DFT-r2SCAN run on Ge1 S3 Si1 (P21/c) finished: ρ_calc = 2.66 g/cm³, energy relative to competing phases = 29 meV atom⁻¹, crystal binding energy relative to isolated atoms = 4.01 eV per atom
DFT-HSE06 run on Dy2 Mo1 O6 (C2/c) finished: ρ_calc = 7.50 g/cm³, energy relative to competing phases = -25 meV atom⁻¹
DFT-r2SCAN run on Sn2 Zr3 (P4/mbm) finished: ρ_calc = 7.43 g/cm³, energy relative to competing phases = 65 meV atom⁻¹, crystal binding energy relative to isolated atoms = 5.29 eV per atom, electronic density of states at the Fermi level N(EF) = 0.79 per eV per atom
r2SCAN+rVV10 run on Sc4S3 (Cmmm) finished: ρ_calc = 3.45 g/cm³, energy relative to competing phases = 11 meV atom⁻¹, crystal binding energy relative to isolated atoms = 5.57 eV per atom, electronic density of states at the Fermi level N(EF) = 0.47 per eV per atom
DFT-PBEsol run on Mg1 Ni2 Sn2 Y1 (P-3m1) finished: ρ_calc = 6.98 g/cm³, electronic density of states at the Fermi level N(EF) = 0.60 per eV per atom
r2SCAN+U run on Ba8 Ca7 F56 Mo8 Sr1 (P1) finished: ρ_calc = 4.51 g/cm³, energy relative to competing phases = 28 meV atom⁻¹
DFT-r2SCAN run on delta-Pd2Al3 (P-3m1) finished: ρ_calc = 6.14 g/cm³, crystal binding energy relative to isolated atoms = 4.60 eV per atom, electronic density of states at the Fermi level N(EF) = 0.217 per eV per atom [expt.: density = 6.132 g/cm³ (X-ray)]
r2SCAN+rVV10 run on Mo6 Ni1 Te8 (P1) finished: ρ_calc = 7.62 g/cm³, energy relative to competing phases = -4 meV atom⁻¹, crystal binding energy relative to isolated atoms = 4.34 eV per atom, electronic density of states at the Fermi level N(EF) = 0.24 per eV per atom
r2SCAN+rVV10 run on Dy10 Sb3 Sn3 (P-62m) finished: ρ_calc = 8.90 g/cm³, energy relative to competing phases = -4 meV atom⁻¹, electronic density of states at the Fermi level N(EF) = 0.65 per eV per atom
r2SCAN+rVV10 run on Ba5 Ga4 La3 O16 (P1) finished: ρ_calc = 6.23 g/cm³, energy relative to competing phases = 39 meV atom⁻¹, crystal binding energy relative to isolated atoms = 5.81 eV per atom, electronic density of states at the Fermi level N(EF) = 0.43 per eV per atom
r2SCAN+rVV10 run on CdZn3Te4 (P-43m) finished: ρ_calc = 5.73 g/cm³, energy relative to competing phases = 11 meV atom⁻¹, crystal binding energy relative to isolated atoms = 2.57 eV per atom
r2SCAN+rVV10 run on Nb5Mo (P4/mmm) finished: ρ_calc = 8.92 g/cm³, energy relative to competing phases = 6 meV atom⁻¹, crystal binding energy relative to isolated atoms = 6.69 eV per atom, electronic density of states at the Fermi level N(EF) = 1.09 per eV per atom